formula, space group, functional, remark, highest phonon wavenumber at q = 0 (without LO–TO splitting) [cm-1]
PtSrPoO6, P312, PET-MAD-S 1.6 (machine-learned potential), without LO-TO splitting, 634